rev-vdW-DF2 gives 4-atom Co cluster on CH3-covered Si(111) with full coverage of one CH3 on each top-layer Si atom (no reaction with the surface) (remark: the same calculation in r2SCAN+rVV10 missed its lab check; may include a change of the surface itself; an atom lies within the surface; the lowest form lies wholly beneath the top layer; the two forms lie at unlike depths, so it's no preference of shape; its magnetic state differs between methods; the flat form isn't level) an energy of the heaped or upright form relative to the flat-lying form of 3.75 eV.
HSE06+D3(BJ)//r²SCAN+rVV10 gives a supported Ti2 cluster on low-cristobalite SiO2(101) covered with OSiMe3 at 2.4 groups/nm² and OH at 2.4 groups/nm² (no reaction with the surface) (remark: the same calculation in r2SCAN+rVV10 missed its lab check; may include a change of the surface itself; an atom lies within the surface; rests on an intact structure that is metastable against reacting with the surface; the flat form may be barely stable, or a saddle) an energy of the heaped or upright form relative to the flat-lying form of 1.00 eV.